First-principles data

Calculations on C14H14CoN8O2 [P21/c] with r2SCAN+rVV10 yield an antiferromagnetic ordering temperature of 46 K, a T_MFA of 111 K, a Weiss temperature θW of -111 K, an energy span of the magnon dispersion of 19 meV and a fastest spin-wave speed of 12 km/s.